Simulation summary

When the Ti2AlKO6 (110) surface in No. 15 (13.5 Å thick) is calculated with DFT (r2SCAN), the EA is 2.0 eV.

When the TaHfSi2C4 (11-20) surface in No. 156 (6.5 Å thick) is calculated with rMS-RPBEl, the EA is 3.0 eV.

We ran DFT (r2SCAN) on the (001) surface of GaAlCl4 in P21/c (4.7 Å film) and found that its EA is 2.4 eV.

We ran DFT (r2SCAN) on the Ag2SiS3 (100) surface in No. 36 (11.4 Å thick) and found that its EA is 3.8 eV.

When the Cu2GeS2Se (010) surface in No. 44 (22.4 Å thick) is calculated with HISS, the EA is 4.4 eV.

When the (010) surface of Ba3NF3 in P21/m (4.0 Å film) is calculated with DFT (r2SCAN), the EA is 0.9 eV.

We ran hybrid DFT (HSE06) on the HfLa2CaO6 (010) surface in No. 14 (6.0 Å thick) and found that its EA is 1.7 eV.

When a sheet of AcSbOSe2 in No. 129 (2L) is calculated with TASK, the EA is 4.8 eV.

We ran DFT-PBEsol on a (11-20) film of TlScGeCl6 (roughly 10 angstroms thick, using the ordered phase's crystallographic axes, outermost chlorine atoms replaced by bromine) and found that its EA is 3.7 eV.

We ran HISS on the BiLi2RbCl6 (11-20) surface in No. 148 (6.6 Å thick) (remark: doubtful: the cells may differ in a second way, such as a distortion that only some of them made, so their differences needn't come from the stated change) and found that its EA is 3.1 eV.

When the ZnBeSe2 (100) surface in No. 31 (9.5 Å thick) is calculated with DFT (LDA), the EA is 3.7 eV.

We ran DFT-PBEsol on a (100) film of CaK2Br4 (film thickness ~12 Å, plane indexed on the ordered lattice) and found that its EA is 1.8 eV.

When the SrTe3 (100) surface in No. 113 (11.6 Å thick) is calculated with HISS, the EA is 4.1 eV.

When the (010) surface of Sn2Ge3S2Se3 in Cm (7.9 Å film) is calculated with WC, the EA is 3.9 eV.

When the In3N2P (100) surface in No. 44 (3.7 Å thick) is calculated with DFT-PBEsol, the EA is 4.0 eV.

We ran mBEEF on the Zn2SiF8 (001) surface in No. 12 (8.5 Å thick) and found that its EA is 3.6 eV.

We ran hybrid DFT (HSE06) on the La2NBi (100) surface in No. 129 (4.8 Å thick) and found that its EA is 2.2 eV.

When the (010) surface of KTlCdSnTe4 in I222 (16.8 Å film) is calculated with vdW-DF-cx, the EA is 4.3 eV.

We ran vdW-DF2 on the In3ScS6 (010) surface in No. 11 (3.8 Å thick) and found that its EA is 5.2 eV.

We ran DFT (LDA) on a sheet of Sn2HfS3Se3 in No. 146 (1-layer-thick film) (remark: doubtful) and found that its EA is 5.9 eV.

We ran HSEsol on the InTlF3 (110) surface in No. 12 (8.4 Å thick) and found that its EA is 2.9 eV.

When the (11-20) surface of BaRh2Zn in R3m (4.4 Å film) is calculated with HISS+SOC (remark: doubtful), the EA is 3.6 eV.

When a sheet of HfTeSe4 is calculated with HISS, the EA is 4.6 eV.

When a sheet of HfSn2S2Se4 in C2/m (2 layers) is calculated with DFT (r2SCAN), the EA is 5.5 eV.

We ran BEEF-vdW on the (100) surface of LaBiO3 in Pnma (9.7 Å film) and found that its EA is 3.3 eV.

We ran HISS on the (100) surface of Be3ZnO4 in I-42m (10.0 Å film) and found that its EA is 5.6 eV.

When a sheet of GaAl2Te3 in C2/m (1 layer) is calculated with rVV10, the EA is 3.6 eV.

When the Ba2Li2PSb (11-20) surface in No. 187 (4.7 Å thick) is calculated with SCAN+rVV10, the EA is 1.8 eV.

When the (100) surface of BaNiO2 in Cmcm (5.6 Å film) is calculated with r²SCAN+rVV10, the EA is 1.8 eV.

When the Cs2PoI6 (111) surface in No. 225 (13.5 Å thick) is calculated with DFT (r2SCAN), the EA is 4.1 eV.

We ran DFT (r2SCAN) on the AlAgSe2 (11-20) surface in No. 166 (5.6 Å thick) and found that its EA is 4.3 eV.

We ran rev-vdW-DF2+SOC on a sheet of 2H-VSe2 (1-layer-thick film) and found that its EA is 5.5 eV.